Simulation summary

CsCl-type MgRh (Pm-3m) by GGA-PBEsol → density 7.21 g/cm^3, density of states at the Fermi level 0.57 per eV per atom
UBeB12 (F-43m) by r2SCAN meta-GGA → density 5.94 g/cm^3, formation energy ΔEcp relative to the most competing phases 60 meV atom⁻¹, crystal binding energy relative to isolated atoms 6.17 eV atom⁻¹, density of states at the Fermi level 0.12 per eV per atom
hexagonal Sc3PtCd5 (P-6) by GGA-PBEsol → density 8.17 g/cm^3, density of states at the Fermi level 0.55 per eV per atom
trigonal BiSnTe (P-3m1) by r2SCAN+rVV10 → density 7.36 g/cm^3, formation energy ΔEcp relative to the most competing phases 41 meV atom⁻¹, crystal binding energy relative to isolated atoms 2.99 eV atom⁻¹, density of states at the Fermi level 0.04 per eV per atom
triclinic BaP8 (P-1) by r2SCAN meta-GGA → density 3.09 g/cm^3, formation energy ΔEcp relative to the most competing phases 140 meV atom⁻¹, crystal binding energy relative to isolated atoms 3.51 eV atom⁻¹
cubic Cs2AuScI6 (Fm-3m) by r2SCAN+rVV10 → density 5.25 g/cm^3, formation energy ΔEcp relative to the most competing phases 106 meV atom⁻¹, crystal binding energy relative to isolated atoms 3.07 eV atom⁻¹
rhombohedral Na4BaO3 (R-3m) by r2SCAN+rVV10 → density 3.71 g/cm^3, formation energy ΔEcp relative to the most competing phases 4 meV atom⁻¹, crystal binding energy relative to isolated atoms 3.65 eV atom⁻¹
RbBe2(BO3)F2 (R32) by r2SCAN meta-GGA → density 2.96 g/cm^3, formation energy ΔEcp relative to the most competing phases -31 meV atom⁻¹, crystal binding energy relative to isolated atoms 5.80 eV atom⁻¹
KInO2 (Fd-3m) by r2SCAN meta-GGA → density 5.43 g/cm^3, formation energy ΔEcp relative to the most competing phases 72 meV atom⁻¹, crystal binding energy relative to isolated atoms 3.98 eV atom⁻¹
orthorhombic Rb2OTe (Cmc2_1) by r2SCAN meta-GGA → density 4.10 g/cm^3, formation energy ΔEcp relative to the most competing phases 7 meV atom⁻¹, crystal binding energy relative to isolated atoms 3.07 eV atom⁻¹
tetragonal silver indium ditelluride (I-42d) by r2SCAN+rVV10 → density 5.93 g/cm^3, formation energy ΔEcp relative to the most competing phases -20 meV atom⁻¹, crystal binding energy relative to isolated atoms 3.03 eV atom⁻¹ [experimental value: density 6.12 g/cm³ (chalcopyrite, X-ray), cohesive energy 2.68 eV per atom (heat of atomization)]
LiSrH2Br (P4/nmm) by r2SCAN meta-GGA → density 3.08 g/cm^3, crystal binding energy relative to isolated atoms 2.93 eV atom⁻¹
tetragonal CsCu2S2 (I4/mcm) by r2SCAN+rVV10 → density 4.07 g/cm^3, crystal binding energy relative to isolated atoms 3.67 eV atom⁻¹, density of states at the Fermi level 0.381 per eV per atom
monoclinic Li2CuCoO4 (P2/m), NM calculation by r2SCAN+U → density 4.92 g/cm^3, density of states at the Fermi level 0.351 per eV per atom
monoclinic YPaAl2C3 (P2/m) by r2SCAN meta-GGA → density 6.78 g/cm^3, formation energy ΔEcp relative to the most competing phases 27 meV atom⁻¹, crystal binding energy relative to isolated atoms 6.26 eV atom⁻¹, density of states at the Fermi level 0.17 per eV per atom
TlWB3O8 (P1) by GGA-PBEsol → density 4.66 g/cm^3
tetragonal Zr2SiH (I4/mcm) by GGA-PBEsol → density 5.98 g/cm^3, density of states at the Fermi level 0.57 per eV per atom
anti-PbCl2-type dicesium sulfide by r2SCAN+rVV10 → density 4.23 g/cm^3, formation energy ΔEcp relative to the most competing phases -170 meV atom⁻¹, crystal binding energy relative to isolated atoms 2.82 eV atom⁻¹ [experimental value: density 4.19 g/cm³ (direct density measurement), cohesive energy 191 kcal/mol (298 K)]
rhombohedral NaPaO3 (R3c) by r2SCAN+rVV10 → density 6.89 g/cm^3, formation energy ΔEcp relative to the most competing phases 26 meV atom⁻¹, crystal binding energy relative to isolated atoms 6.63 eV atom⁻¹
hexagonal RbSr(CO3)F (P-6m2) by GGA-PBE → density 3.47 g/cm^3, formation energy ΔEcp relative to the most competing phases -19 meV atom⁻¹, crystal binding energy relative to isolated atoms 5.40 eV atom⁻¹
rhombohedral TlNdSe2 (R-3m) by r2SCAN+rVV10 → density 6.92 g/cm^3, formation energy ΔEcp relative to the most competing phases -30 meV atom⁻¹
CsCd2 (Pmmn) by DFT-LDA → density 5.65 g/cm^3, density of states at the Fermi level 0.43 per eV per atom
KCu3S3 (P-62m) by r2SCAN meta-GGA → density 2.78 g/cm^3, formation energy ΔEcp relative to the most competing phases 124 meV atom⁻¹, crystal binding energy relative to isolated atoms 3.52 eV atom⁻¹, density of states at the Fermi level 0.50 per eV per atom
rhombohedral SrPb2P2 (R-3m) by r2SCAN meta-GGA → density 6.42 g/cm^3, formation energy ΔEcp relative to the most competing phases -71 meV atom⁻¹, crystal binding energy relative to isolated atoms 3.48 eV atom⁻¹